First-principles data

| Crystal | Space group | Functional | Minimum optical phonon frequency ω<sub>min</sub> at the Γ point (imaginary modes negative) [cm^-1] |
|---|---|---|---|
| Ga<sub>5</sub>CuSc<sub>3</sub> | P-62m | PET-OMat-S (machine-learned potential) | 88.79 |